PET-MAD-S 1.6 (machine-learned potential) predicts that Ta2S5 [Pbam] has a shear modulus (Hill average) of 13.19 GPa, a Young's modulus (Hill average) of 32.22 GPa, an energy relative to the C2/m structure of 3.86 meV/atom, a Poisson's ratio (Hill average) of 0.222, a longitudinal speed of sound in a polycrystal of 2.815 km/s and a transverse speed of sound in a polycrystal of 1.684 km/s.